{"compound": "BN", "space_group": "F-43m", "system": "Mg on B's site next to S on N's site, charge 0, atom: S with 3 B at 1.78 Å and 1 Mg at 2.16 Å, part of the defect", "method": "r2SCAN meta-GGA", "ground-state partial charge on sulfur from Bader analysis [e]": -1.38}
{"compound": "C-type Y2O3", "system": "Si–Zr complex (Si_Y–Zr_Y), charge +1, spin 1/2, on the Y site with 6 O at a mean 2.28 Å and the Y site with 6 O at a mean 2.28 Å, about C1 symmetry, nucleus: O with 4 Y at 2.24 to 2.31 Å, 4.25 Å from the atom with the most spin", "method": "r²SCAN on HSE06 geometries", "remark": "this charge is never the stable one", "¹⁷O nuclear quadrupole coupling e²Qq/h [MHz]": -1.02, "Voronoi atomic spin population ρ [electrons]": 0.043}
{"compound": "α-quartz SiO2(10-10) with 7.6 vicinal silanols per nm²", "system": "etch step (*O)3SiF + HF(g) → (*O)2SiF2 + *OH (HF breaking the Si-O back bond), 1.31 nm² cell", "method": "r²SCAN+rVV10", "remark": "not checked against measurements", "binding energy of the reactant to the surface (negative if bound) [eV]": -0.75, "product energy relative to the separated reactants [eV]": -0.46}
{"compound": "wurtzite-structure GaN containing 16.7 at.% calcium and 16.7 at.% zirconium relative to total cations", "system": "-2% biaxially strained (0001) film, disorder represented by a single Ga32Ca8Zr8N48 SQS, concerted polarization flip through the flat-layered hexagonal structure", "method": "HSE06 on r²SCAN+rVV10 geometries", "calculated E_gap (at the transition state) [eV]": 2.64}